First-principles data

At the r2SCAN+rVV10 level, a shorted capacitor of polar (Pca21) ZrO2 (001) between Mo(110) electrodes (8 cation planes thick, bcc Mo strained to fit the film, abrupt single-domain model, polarization counted from cubic fluorite, with 1/2 O added for each outermost cation at its top interface, polarized toward the top interface) (remark: not checked against measurements; includes any change in the interface's reconstruction) shows an uncorrected ΔEox (stoichiometric → oxidised interface, vs. O2 at 0 K) of -4.49 eV per O added.